## W2Mo2Ir3Pt (#25), neutral platinum on the molybdenum site, 32-atom supercell, referenced to the pure elements
PBEsol results
formation energy: 0.45 eV

## ordered PtS0.2Se1.8 (#156), neutral native selenium interstitial, 45-atom supercell, referenced to the pure elements
PET-MAD-S 1.6 (machine-learned potential) results
remark: doubtful: it includes the strain energy of another functional's geometry
formation energy: 2.29 eV

## SnGe3Te4 (Pm), neutral Ge vacancy (site 3 of 3), 32-atom cell, from the pure elements
HSE06 results
remark: doubtful: it includes the strain energy of another functional's geometry
formation energy: 0.36 eV

## In6GaAs2Sb5 (#8), neutral antimony on the arsenic site (next to 1 Ga and 3 In), 42-atom supercell, referenced to the pure elements
PET-OMAD-S+D3(BJ) (machine-learned potential) results
formation energy: 0.23 eV

## Pd9AuSn2 (P4/mmm), neutral Pd vacancy (site 1 of 4), 24-atom cell, from the pure elements
r²SCAN+D3(BJ)-ATM results
formation energy: 1.27 eV

## YNiSi (I41md), neutral Y vacancy, 30-atom cell, from the pure elements
PBEsol results
formation energy: 4.79 eV

## Al2BAs3 (#44), neutral native boron interstitial, 30-atom supercell, referenced to the pure elements
AM05 results
remark: doubtful: it includes the strain energy of another functional's geometry
formation energy: 2.19 eV

## CdIn2SiAs4 (#121), neutral cadmium on the indium site, 32-atom supercell, referenced to the pure elements
optB86b-vdW results
remark: doubtful: it includes the strain energy of another functional's geometry
formation energy: 0.77 eV